Computed values

DFT (r2SCAN) run on nickel monosilicide (Pnma), H-O pair (interstitial H and O off-centre on a vacant Ni site), MnP structure type, 96 lattice sites, pair separation 2.02 Å, no common host nearest neighbours, H with 1 Ni and 2 Si nearest neighbours, O with 3 Si nearest neighbours finished: displacement of O from the ideal lattice site = 1.22 angstrom